PBEsol on HSE06 geometries predicts that interstitial Rh in monoclinic HfO2 (space group P21/c) (charge 0, spin 1/2, about C1 symmetry, nucleus: Hf with 7 O at 2.13 to 2.26 Å and 1 Rh at 2.46 Å, 2.46 Å from the atom with the most spin) (remark: hardly checked against measurements for such a metal; this charge is never the stable one; the isotropic part lacks core polarization) has a Hf-177 isotropic HFCC of -10.2 MHz and a ¹⁷⁷Hf anisotropic hyperfine parameter b (A∥ = a + 2b) of -0.66 MHz.